amorphous indium gallium zinc oxide with an atomic ratio of In:Ga:Zn = 1:3:6, Zn atom (with a share of the trapped electrons; neighbours O at 2.03, 2.06 and 2.07 Å; nearest metal Ga at 2.56 Å; 1.42 Å from the defect) at an O vacancy (charge 0; the missing O was bonded to 1 Ga and 3 Zn; nearest metals Zn at 1.4 Å, Ga at 1.6 Å, Zn at 2.4 Å, Zn at 2.6 Å and Zn at 3.3 Å) / r²SCAN (remark: not checked against measurements; a learned potential made the glass; includes a lasting rearrangement of the glass; with the core hole its sign may differ) / initial-state contribution to the Zn 1s binding energy shift from the average over Zn atoms in the defect-free film: 0.61 eV / initial-state zinc 1s core-electron binding energy minus that of the same atom without the defect: 0.55 eV
amorphous indium-gallium oxide (3:1 In:Ga), H atom (neighbours In at 1.84 Å (which has 5 O), In at 1.86 Å (5 O); nearest O at 2.40 and 2.53 Å; H at 2.20 Å) at an O vacancy holding two H (charge 0; as two H on metals; the missing O was bonded to 3 In and 1 Ga; nearest metals In at 2.1 Å, Ga at 2.2 Å, In at 2.3 Å, In at 2.4 Å and In at 3.3 Å) / HSE06 on r2SCAN geometries (remark: such values missed their lab check, which had only other elements; a learned potential made the glass) / ²H quadrupolar coupling constant (C_Q): 0.085 MHz / asymmetry parameter of the nuclear quadrupole interaction: 0.07